DFT results

Task: estimate the r2SCAN with HSE06 band edges result for chlorine substituting for carbon (Cl_C) in 4H-SiC (at the 2b position with 4 silicon neighbors averaging 1.88 Å away, atoms exchanged with the elements in their pure form) (remark: not converged with the cell's size; an unsure finite-size correction; not checked against measurements).
Answer: E_form (E_F at midgap) 4.75 eV and equilibrium charge state for a mid-gap Fermi level 3 e

Task: estimate the r2SCAN with semicore states result for a Ga atom (bonded to 4 O at 1.82 to 1.90 Å) in amorphous In-Ga-Zn-O (In:Ga:Zn = 2:1:2) (defect-free, melt-quenched sample 1) (remark: such values missed their lab check; a learned potential made the glass).
Answer: nuclear quadrupole coupling constant C_Q of ⁷¹Ga 19.2 MHz

Task: estimate the RPBE//rev-vdW-DF2 result for the reaction Ti(N(CH3)2)* + H* → Ti* + HN(CH3)2* on Si-terminated C54-TiSi2(111) (remark: only an estimate, as no saddle converged).
Answer: reaction barrier referenced to the separately adsorbed reactants 0.97 eV

Task: estimate the B2GP-PLYP-D3(BJ)//ωB97X-D3(BJ) result for the gas-phase dissociative ionization e⁻ + CF3CF=CHF → CF3CFCF + H⁺ + 2 e⁻ (parent molecule: (Z)-1,2,3,3,3-pentafluoropropene) (remark: this method's mean absolute error is over its lab check's limit).
Answer: reaction threshold energy from thermochemistry at 0 K 18.49 eV

Q: What does r2SCAN give for SiGe (F-43m) with 6.25% of the Ge atoms replaced by Bi (1.5×10²¹ cm⁻³) (atomically ordered alloy, neutral dopants on a regular lattice, r2SCAN cell of the dopant-free crystal, SOC off) (remark: the same calculation in HSE06 missed its lab check)?
A: The calculated dopant-induced band-gap change ΔE_g between host-derived band edges is -0.100 eV.

Q: What does r2SCAN+rVV10 give for the etch step (*Ge)2(*GeH)GeH + H2O(g) → (*Ge)2GeH(OH) + *GeH2 (H2O breaking the Ge-Ge dimer bond) on Ge(100)-(2×1), with one H on each dimer atom (1.28 nm² cell)?
A: The dipole change Δμ per cell along the outward surface normal (TS minus starting surface) is 0.19 e Å, the Hirshfeld charge of the reacting O in the TS is -0.19 e, the Hirshfeld charge of the reacting H in the TS is 0.12 e and the change in the slab's outward dipole per simulation cell from the unreacted surface to the products before desorption is 0.08 e Å.

Q: What does HISS give for V_O defect in the interface region of a-Al2O3 on a-In3GaZn2O8 (a-Al2O3 side, 5.2 Å from interface 2, site with 3 Al nearest neighbors, Fermi level at the valence band maximum of a-In3GaZn2O8, O2 molecule reference) (remark: one site in one model; the defect moves or rebonds away from this site; a lower structure may be missing; not checked against measurements)?
A: The defect formation energy E_f for q = +2 is -2.38 eV.

Q: What does r2SCAN give for a Ga atom (bonded to 4 O; 3.88 Å from the defect) at interstitial H (charge -1; as H on metal; nearest metals Zn at 1.6 Å, Zn at 1.7 Å, Zn at 2.7 Å, Zn at 3.0 Å and Zn at 3.0 Å) in amorphous In-Ga-Zn-O (In:Ga:Zn = 1:3:6) (remark: not checked against measurements; a learned potential made the glass; usually not the lowest form at this charge; without the cell's charged background, about 0.2 eV higher per unit of positive charge; with the core hole its sign may differ)?
A: The Ga 1s binding energy shift in the initial-state approximation, relative to the Ga mean in the pristine film is -0.41 eV and the initial-state Ga 1s core-level binding energy shift relative to the same atom in the defect-free structure is -0.18 eV.